DFT results

## Co-In-Ni compound Co5In2Ni (R3m), (10-10) biaxial strain, ε = -2%
HISS results
remark: doubtful: the cells may be in different spin or electronic states, so their differences needn't come from the stated change
total magnetic moment per atom: 1.3 Bohr magnetons per atom

## Nb-Co compound Nb2Co (P-3m1), under biaxial strain of -3% in the (0001) plane, other dimensions fixed
DFT (PBEsol) results
total magnetic moment per atom: 0.3 Bohr magnetons per atom

## Ti2FeIr2PdAl2 (P-4m2)
PBEsol+SOC results
total magnetic moment per atom: 0.1 Bohr magnetons per atom

## V3TiSSe7 (Pm)
OFR2 results
total magnetic moment per atom: 0.3 Bohr magnetons per atom

## Fe-Al-Sn compound Fe6AlSn (P4/mmm)
AM05 results
total magnetic moment per atom: 1.5 Bohr magnetons per atom

## Ta-Mn-Pd compound Ta2MnPd9 (I4/mmm), +1.2% [100] uniaxial strain
r2SCAN+rVV10 results
remark: not the ground state
total magnetic moment per atom: 0.4 Bohr magnetons per atom

## Mn3As (manganese arsenide) (P6322)
DFT (PBEsol) results
remark: not the ground state
total magnetic moment per atom: 1.4 Bohr magnetons per atom

## Na2IrF6 (P-31m), +1% biaxial strain in the (0001) plane
r2SCAN meta-GGA results
total magnetic moment per atom: 0.1 Bohr magnetons per atom

## CaSb2RuO6 (R3), -1.5% [0001] uniaxial strain
DFT (PBEsol) results
total magnetic moment per atom: 0.2 Bohr magnetons per atom

## Co-Nb compound CoNb (Pm-3m), at the lattice parameters of CoV
DFT (PBEsol) results
total magnetic moment per atom: 0.0 Bohr magnetons per atom

## Zr2Mn2CSi2 (I4/mmm)
HSEsol results
total magnetic moment per atom: 1.0 Bohr magnetons per atom

## Fe3CoNi8 (C2/m)
DFT (PBEsol) results
total magnetic moment per atom: 1.2 Bohr magnetons per atom